crystal; symmetry; theory; remark; net spin moment [μB/atom]
Mg3Zn5O8; #31; HSE06; -; 0.00
Ta3Co20B6; #225; r2SCAN; -; 0.79
MgIn2Te4; #82; r²SCAN+rVV10; -; 0.00
CuNiTe2; #164; r2SCAN; -; 0.00
CaCuP3; #19; r2SCAN; -; 0.00
VMn2Co3Ge3; #38; r2SCAN; -; 1.41
BeSiP2; #115; r2SCAN; -; 0.00
zinc-blende BeS; F-43m; HSE06; -; 0.00
stannite CuZn2GaSe4; #121; r2SCAN; -; 0.00
SrTe; #194; r2SCAN; -; 0.00
10H-SiC; #156; r²SCANh; -; 0.00
Y4ON3; #12; r2SCAN; -; 0.00
Ca4Tm9H4O8F15; #11; r2SCAN; 4f moments left out; 0.00
Cs2HgSnTe4; #121; r2SCAN; -; 0.00
Cs2NaBiCl6; #225; r²SCAN+rVV10; -; 0.00
Zn(OH)Cl; #33; PBEsol; -; 0.00
HfC; #194; r²SCAN+rVV10; -; 0.00
GeOs2SiS4; P1; r2SCAN; -; 0.00
Li5B4; #164; r2SCAN; -; 0.00
TlInSe2; R3m; HSE06+D3; -; 0.00
PdRe2O8; #20; rev-vdW-DF2; -; 0.00
Li3Ti5Co3Ni2Ge5; #5; r²SCAN+rVV10; -; 0.00
Mg7VO8; Fm-3m; r²SCAN+U; -; 0.00
1T-LiVS2; -; r²SCANh; the magnetic order is undecided; 0.00